Compound & Space group & System & Method & Remark & Result \\
\hline
Zr2Si & I4/mcm & Zr on Si's site & RPBE + dilute-defect thermodynamics & not checked against measurements & effective (Arrhenius) formation energy at 300 °C (stoichiometric crystal) 3.19 eV; effective (Arrhenius) formation energy at 300 °C (0.2 at.% excess Si) 5.49 eV; effective (Arrhenius) formation energy at 300 °C (0.2 at.% excess Zr) 0.00 eV \\
amorphous indium-zinc oxide (1:3 In:Zn) & - & O atom (bonded to 4 Zn; 2.54 Å from the defect) at an O vacancy holding one H (charge -1; as H on metal; the missing O was bonded to 4 Zn; nearest metals Zn at 1.3 Å, Zn at 1.7 Å, Zn at 1.7 Å, Zn at 2.8 Å and In at 3.3 Å) & DFT-r2SCAN & such values missed their lab check; a learned potential made the glass; it may ionize in a larger cell; metals trap two of the electrons, and in HSE06 such forms are almost never as stable as charge +1; includes a lasting rearrangement of the glass & quadrupole coupling C_Q of ¹⁷O -1.74 MHz; field-gradient asymmetry η 0.49 \\
α-cristobalite SiO2(101) slab with single (Q3) silanols at a coverage of 4.9 nm⁻² & - & Hf atom (in C3H9HfO3; bonded to 3 O, and to 2 O of the surface) of the adsorbed product of the step O-H* + Hf(OMe)4 → O-Hf(OMe)3* + MeOH, coverage 0.61 × 10¹⁴ cm⁻² & r2SCAN on r2SCAN+rVV10 geometries & the product may have lower forms & Bader charge of Hf (ground state) 2.60 e; Bader charge of Hf (with the core hole, counting its charge) 2.74 e; adsorbate's gain of Bader electrons with the core hole (which overstates the charge transfer) 0.28 \\
SnCuLu & P63/mmc, No. 194 & r2SCAN-relaxed structure & r2SCAN+SOC & - & mean Fermi velocity 6.42 ×10⁵ m/s \\
the aqueous cleavage of the Si-H bond of SiH(SiH3)2-H (a cluster model of silicon) by HF2⁻ & - & 3 further explicit waters, etchant at 1 mol/L, associative path & PBE0-D3(BJ)/SMD//B3LYP-D4 & this method missed its lab check & Gibbs energy of the reactant complex relative to the separated reactants (25 °C) 31.2 kJ/mol; Gibbs energy of the first transition state relative to the separated reactants (Si-F forms and 2 H transfers, 25 °C) 72.0 kJ/mol; Gibbs energy of the intermediate relative to the separated reactants (adduct, 25 °C) 66.3 kJ/mol; Gibbs energy of the second transition state relative to the separated reactants (Si-H breaks and H transfer, 25 °C) 77.2 kJ/mol; Gibbs energy of the product complex relative to the separated reactants (25 °C) -21.7 kJ/mol \\
Hf0.5Zr0.5O2:Zn (Pca2₁, 3.12% cation-site substitution, 1.56% of O sites vacant for charge balance) & - & biaxially strained (-2%) (001) film, one Zr16Hf15ZnO63 special quasi-random supercell, monodomain state, direction 1 the long axis and direction 3 the polar axis, with P measured from fluorite & DFT (LDA) & not checked against measurements & piezoelectric constant e33 -0.96 C/m²; piezoelectric constant e31 -0.51 C/m²; piezoelectric constant e32 -1.82 C/m²; piezoelectric constant e15 0.02 C/m²; piezoelectric constant e24 0.88 C/m² \\
gaseous CaI2 & - & name: calcium diiodide & binary-encounter-Bethe (BEB) theory on Hartree-Fock orbitals with an ωB97M-V threshold & not checked against measurements & total electron-impact ionization cross section at 10 eV 0.399 Å²; total electron-impact ionization cross section at 12 eV 2.78 Å²; total electron-impact ionization cross section at 15 eV 6.20 Å²; total electron-impact ionization cross section at 20 eV 10.0 Å²; total electron-impact ionization cross section at 30 eV 13.7 Å²; total electron-impact ionization cross section at 50 eV 15.1 Å² \\
an isolated pair of neutral Ar and Au atoms & - & lowest electronic state found, classical scattering by the repulsive part of the potential, by centre-of-mass energy & scalar-relativistic r2SCAN & not checked against measurements & momentum-transfer cross section (at 100 eV) 4.35 Å²; momentum-transfer cross section (at 300 eV) 2.71 Å²; momentum-transfer cross section (at 1000 eV) 1.49 Å²; momentum-transfer cross section (at 3000 eV) 0.772 Å² \\
splitting of Ta(CH3)3Cl2* into Ta(CH3)2Cl2* and CH3* on the Al3Ta(110) surface with aluminum as the outermost layer & - & - & rev-vdW-DF2 & DFT didn't follow the whole path & Ta-C distance in the transition state (breaking bond) 2.34 Å; magnitude of the transition state's imaginary frequency (rigid slab) 44 cm-1; net Bader charge on the adsorbate in the transition state -0.98 e; zero-point correction to the forward barrier 0.01 eV \\
Zn3Lu & Pnma, No. 62 & structure optimized with r2SCAN, axes chosen so that c > a > b & LAK + Boltzmann transport with a constant mean free path & the same calculation in r2SCAN missed its lab check & apparent carrier density from the size of the mean Hall coefficient at 295 K 2.15 ×10²² cm⁻³; Hall mobility at 295 K per nm of mean free path 1.79 cm²/(V s) \\
monoclinic ZrO2 & P21/c, No. 14 & chlorine-on-oxygen substitution, charge 0, spin 1/2, on the O site with 3 Zr at a mean 2.09 Å, about C1 symmetry, nucleus: O with 4 Zr at 2.15 to 2.28 Å, 3.77 Å from the atom with the most spin & r2SCAN on HSE06 geometries & - & quadrupole coupling eQVzz/h of ¹⁷O -0.41 MHz; net spin on the atom (in its Voronoi cell) 0.023 electrons \\
heavily sulfur-doped InP (F-43m, 1.2×10²¹ dopant atoms/cm³ on 6.25% of the phosphorus sites) & - & periodically arranged neutral impurities, cell dimensions from r2SCAN+rVV10 for the undoped crystal, no spin-orbit interaction & TASK on r2SCAN geometries & the same calculation in HSE06 missed its lab check & rise of the absorption edge (undoped host with as many electrons in rigid bands) 0.973 eV; optical effective mass (undoped host with as many electrons in rigid bands) 0.311 m_e; unscreened plasma energy (undoped host with as many electrons in rigid bands) 2.33 eV \\
near-surface diffusion of H away from the bulk in Co/Si-terminated CoSi(100) & - & 1.3 H atoms/nm², from the most stable subsurface site within 2.15 Å of the surface to the most stable surface site, tunneling neglected & rev-vdW-DF2 + harmonic transition-state theory & not checked against measurements & log10 of the rate constant in s⁻¹ (200 °C) 11.7; log10 of the rate constant in s⁻¹ (300 °C) 11.9; log10 of the rate constant in s⁻¹ (400 °C) 12.1 \\
Al_n cluster (n = 4) on a 4H-SiC(0001) slab with all top Si atoms singly H-terminated & - & most favorable adsorption geometry found, cluster unreacted with the surface & HSE06+D3(BJ)//r2SCAN+rVV10 & the same calculation in r2SCAN+rVV10 missed its lab check; a larger cell may hold a lower, longer shape; the program warned about an electronic state & binding energy per atom against isolated adatoms (positive if bound) 1.30 eV; binding energy per atom against free atoms (positive if bound) 1.85 eV; energy to split into adsorbed clusters of 2 and 2 atoms 2.39 eV \\
H_i in amorphous InGaZnO4 & - & - & DFT-HSE06 & a learned potential made the glass; probably too shallow; leaves out levels buried in the valence band & standard deviation over sites of the filled Kohn-Sham level of H (charge -1) 0.22 eV \\
4H-SiC (P63mc) with Te on 1.56% of the Si sites (7.6×10²⁰ cm⁻³) & - & periodic array of neutral dopants, site beside 4 C (hexagonal), at the undoped r2SCAN lattice, site symmetry 3m, no spin-orbit coupling & HSE06 on r2SCAN geometries & not checked against measurements; another form is close in energy, and other methods may prefer it & calculated mean energy of the Te p level in the gap (above the valence band edge) 2.12 eV; calculated bottom of the Te p level in the gap (above the valence band edge) 2.12 eV; calculated top of the Te p level in the gap (above the valence band edge) 2.12 eV; filling of the Te p level in the gap 100 %; share on Te of the Te p level in the gap 34 % \\